We ran r2SCAN on Mn5Sb4 (I4/m) and found that its shortest Mn–Sb distance is 2.74 Å.
When K2Ce2S5 (Cmce) is calculated with r2SCAN+rVV10, the shortest Ce–S distance is 2.70 Å and the shortest K–S distance is 3.13 Å.
We ran r2SCAN on TiCoIrIn (F-43m) and found that its shortest Co–In distance is 2.70 Å, its shortest Ti–Co distance is 2.70 Å and its shortest Ti–Ir distance is 2.70 Å.
We ran r2SCAN on Co2PdPt9 (P4/mmm) and found that its shortest Co–Pt distance is 2.70 Å, its closest Pt–Pt contact distance is 2.73 Å and its shortest Pd–Pt distance is 2.75 Å.